Compound	Symmetry	Case	Functional	Remark	Result
Cr1 Pd6 V1	#123	nickel incorporated on the palladium sublattice (next to 4 Cr and 8 Pd), 1 in 24	PBEsol	-	lattice constant a 3.836 Å; lattice constant c 7.619 Å; mean distance from the doped site to its 12 nearest neighbours 2.691 Å; change in volume per atom -0.909 %
Al5 In1 Sb6	#6	neutral aluminum vacancy defect (site 5 of 5), 24-atom cell, from the pure elements	r2SCAN	doubtful	defect formation energy 2.83 eV
Ni4 Rh5	#139	(001) surface plane, 7.3 Å film	HSE06	-	density of states within about 0.2 eV of the Fermi level 0.351 states/eV per atom; spin polarisation near the Fermi level -8.18 %; largest spin moment on one atom 1.271 μB
iron indium selenide	#121	-	PBEsol	-	volume 26.7 Å³/atom
monoclinic Cu2SiS3	-	(010) surface plane, 16.6 Å film	r2SCAN	doubtful: it includes the strain energy of another functional's geometry	surface energy 0.48 J/m2
Ag1 Al2 Ni1	#123	-	r²SCAN+rVV10	-	density of states within about 0.4 eV of the Fermi level 0.259 states/eV per atom
SnHg3Se4	Pmn21	(110) surface, 11.4 Å film	PBEsol	-	surface energy 0.10 J/m2
Ge2 Hf2 Nb1 Ta1	#71	(100) surface plane, 7.6 Å film	HSE06	doubtful: it includes the strain energy of another functional's geometry	surface energy 2.56 J/m2